## zinc-blende GaAs (space group F-43m, no. 216), oxygen-on-arsenic substitution neighboring a beryllium-on-gallium substitution, charge -1, spin 1/2, about Cs symmetry, nucleus: As with 4 Ga at 2.44 to 2.46 Å, 2.46 Å from the atom with the most spin, mean of 2 alike
HSE06 hybrid DFT results
remark: this charge is never the stable one; the isotropic part lacks core polarization; in a test radical the isotropic part was over 25% off the all-electron value
smallest-magnitude principal value of the ⁷⁵As hyperfine tensor: 73.0 MHz
intermediate-magnitude principal value of the ⁷⁵As hyperfine tensor: 77.7 MHz
⁷⁵As principal hyperfine coupling constant of largest magnitude: 118 MHz

## wurtzite GaN, calcium-on-gallium substitution neighboring an arsenic-on-nitrogen substitution, charge 0, spin 1/2, about C3v symmetry, nucleus: As with 3 Ga at 2.28 Å and 1 Ca at 2.63 Å, part of the defect and with the most spin
HSE06 hybrid DFT results
remark: the isotropic part lacks core polarization; in a test radical the isotropic part was over 25% off the all-electron value
smallest-magnitude principal value of the ⁷⁵As hyperfine tensor: -236 MHz
intermediate-magnitude principal value of the ⁷⁵As hyperfine tensor: -236 MHz
⁷⁵As principal hyperfine coupling constant of largest magnitude: 470 MHz